Computed values

With r²SCAN+rVV10, we obtain for AgRhBr4 (space group C2/m, #12) an in-plane m_e* of 1.1 m_e, an electron effective mass m_n* (density of states) of 4.7 m_e, a N_C (300 K) of 2.5e+20 cm^-3, an energy of the next conduction band above the lowest one of 0.36 eV, a m_h of 1.1 m_e and a m_h* (∥ layers) of 0.79 m_e. Calculations on K2TlSeS (space group P2_1/m, #11) with r²SCAN+rVV10 yield a ħω_p of 2.89 eV, a r.m.s. Fermi speed of 9.93 ×10⁵ m/s, a ρλ of 58.2 ×10⁻¹⁶ Ω m², a minimum plasma energy ħω_p of 0.12 eV, a highest plasma frequency ω_p in any direction of 5.00 eV and a ρλ product along the best axis of 19.5 ×10⁻¹⁶ Ω m². Calculations on C13H16O4S2 (space group P2_1, #4) with DFT (r2SCAN) yield a bandgap (r2SCAN, SOC not included) of 4.55 eV. Calculations on Mg6RhAu5 (space group Cmmm, #65) with DFT (r2SCAN) yield a volume per atom of 17 Å3/atom. With DFT (r2SCAN), we obtain for SrMgSn3 (space group I-4m2, #119) an interband imaginary permittivity ε″ at 0.5 eV of 19, an interband imaginary permittivity ε″ at 0.75 eV of 31, an interband imaginary permittivity ε″ at 1 eV of 31, an interband imaginary permittivity ε″ at 1.25 eV of 29, an interband imaginary permittivity ε″ at 1.5 eV of 31 and an interband imaginary permittivity ε″ at 2 eV of 24. Calculations on NiV2S4 (space group C2/m, #12) with DFT (r2SCAN) yield an average Ni Bader charge of 0.82 e, an average V Bader charge of 1.50 e and an average S Bader charge of -0.96 e. With DFT (r2SCAN), we obtain for InBF4 (space group Pmn2_1, #31) an average electron effective mass of 0.92 m_e. Calculations on Ag4ZnAl (space group Cmmm, #65) with DFT (r2SCAN) yield a mean Bader atomic volume of silver of 18.6 Å3, a mean Bader atomic volume of zinc of 12.9 Å3 and a mean Bader atomic volume of aluminum of 10.0 Å3. With DFT (r2SCAN), we obtain for HfCo3B (space group Pm-3m, #221) an occupation n_5d per Hf atom of 3.0, an E_F-referenced center of mass of the occupied Hf 5d partial DOS of -3.12 eV, an occupation n_3d per Co atom of 7.9, an E_F-referenced center of mass of the occupied Co 3d partial DOS of -2.31 eV, an occupation n_2p per B atom of 2.8 and an E_F-referenced center of mass of the occupied B 2p partial DOS of -4.85 eV. Calculations on Ba4PtI4 (space group C2/m, #12) with r²SCAN+rVV10 yield an average Ba Bader charge of 1.31 e, an average Pt Bader charge of -2.04 e and an average I Bader charge of -0.80 e. With DFT (r2SCAN), we obtain for CaPtGe2 (space group Immm) a worst-axis ρ_0λ of 41.2 ×10⁻¹⁶ Ω m². Calculations on La2Au (space group Pnma, #62) with DFT (r2SCAN) yield a N(E_F) with SOC of 0.88 per eV per atom.